Simulation summary

crystal, space group, method, bandgap of the HSE06 calculation used as input to G0W0 [eV]
hexagonal FeInO3, P63/mmc, DFT (HSE06), 3.06